DFT results

We ran r2SCAN+rVV10 on a C atom (bonded to H and 2 C; one of 2 alike) of intact adsorbed MgCp2 on bare (0001)-oriented ruthenium surface (θ = 0.99 nm⁻²) (remark: partly dissociated, with a bond stretched by over 18%) and found that its d_C-H is 1.08 Å, its shortest C-C bond distance is 1.40 Å, its d_max(C–C) is 1.42 Å and its Δz above the uppermost heavy atom of the adsorbate-free surface is 3.3 Å. When interstitially incorporated Cu in amorphous Ta₅₀N₃₂O₁₈ (initially placed in the largest voids and relaxed, averaged over sites) is calculated with RPBE on r2SCAN geometries (remark: the same calculation in r2SCAN missed its lab check; a learned potential made the glass; the glass settled further at some sites; single hops understate the barrier to diffusion), the activation energy of the lowest-barrier elementary jump is 0.75 eV and the E_sol at the saddle point of the easiest hop, referenced to bulk Cu is 2.04 eV. We ran LAK on r2SCAN geometries on an O atom (bonded to 3 In and 1 Zn at 1.92 to 2.23 Å) in amorphous mixed oxide of indium, gallium and zinc in the atomic proportions 5:1:3 (pristine structure from quench run 2) (remark: such values missed their lab check; a learned potential made the glass) and found that its ¹⁷O quadrupolar coupling constant C_Q is 0.80 MHz. We ran transition-state theory on HSE06-D3(BJ)//r2SCAN+rVV10 with a CCSD(T) cluster correction on the reaction SiH3CH3(g) → SiH2CH3* + H* (dissociative adsorption) at the two atoms of the upper terrace's last dimer (bare Si and bare Si) on Si(001)-(2×1) with SB steps having rebonded edges and H passivation away from the reaction site (slab model with a 4.73 nm² lateral cell) (remark: r2SCAN+rVV10 missed its lab check on barriers) and found that its log10 of the reaction rate per free site in s⁻¹ from the gas at 1 Torr and 400 °C is 0.7, its log10 of the reaction rate per free site in s⁻¹ from the gas at 1 Torr and 600 °C is 1.0, its log10 of the reaction rate per free site in s⁻¹ from the gas at 1 Torr and 800 °C is 1.2, its log10 of the reaction rate per free site in s⁻¹ from the gas at 1 Torr and 1000 °C is 1.3 and its log10 of the rate constant in s⁻¹ from the adsorbed state at 400 °C is 10.1. When Bi-substituted 3C-SiC (F-43m) at a doping level of 3.0×10²¹ atoms/cm³ (6.25% of C lattice positions) (neutral dopants in a periodic supercell, undoped r2SCAN lattice parameters, without SOC) is calculated with r2SCAN (remark: not checked against measurements; the valence band edge is ill-defined), the calculated mean energy of the Bi p level in the gap (above the valence band edge) is 0.26 eV, the calculated bottom of the Bi p level in the gap (above the valence band edge) is -0.28 eV, the calculated top of the Bi p level in the gap (above the valence band edge) is 0.83 eV, the electron occupancy of the Bi p-derived defect level in the gap is 100 % and the share on Bi of the Bi p level in the gap is 31 %. We ran harmonic transition-state theory on rev-vdW-DF2 on the elementary step N(CH₃)₃* + * → CH₃N(CH₂)CH₃* + H* on Mo(110) (remark: this method missed its lab check on barriers) and found that its log10 of the forward rate constant in s⁻¹ at 200 °C is 7.9, its log10 of the forward rate constant in s⁻¹ at 300 °C is 8.7, its log10 of the forward rate constant in s⁻¹ at 400 °C is 9.3, its log10 of the reverse rate constant in s⁻¹ at 300 °C, per site at unit coverages is 1.3 and its base-10 logarithm of the reactive sticking coefficient at 300 °C is 0.0. When the formation of MoO₂(NH₂)* and HCl* from MoO₂(NH₂)Cl* and H* on the (001) facet of β-Mo₂N terminated by both molybdenum and nitrogen is calculated with harmonic transition-state theory on r2SCAN+rVV10//rev-vdW-DF2 (remark: the same calculation in rev-vdW-DF2 missed its lab check on barriers; probably too high; only an estimate, as no saddle converged), the log10 of the site-normalized forward rate constant in s⁻¹ at unit coverages, 200 °C is -13.6, the log10 of the site-normalized forward rate constant in s⁻¹ at unit coverages, 300 °C is -8.5, the log10 of the site-normalized forward rate constant in s⁻¹ at unit coverages, 400 °C is -4.9 and the log10 of the reverse rate constant in s⁻¹ at 300 °C, per site at unit coverages is 13.1. When one Ta atom on free-standing pristine monolayer 1T-SnS2 (at its deepest site) is calculated with r2SCAN+rVV10 (remark: a lower state that displaces an atom of the sheet isn't counted), the d⊥ from the sheet mid-plane is 0.34 Å, the electrons lost by Ta according to Bader charge analysis is 2.06 e, the Ta magnetic moment (Hirshfeld) is 0.27 Bohr magnetons, the total spin moment of the cell is 1 Bohr magnetons and the shortest Ta-S distance is 2.35 Å.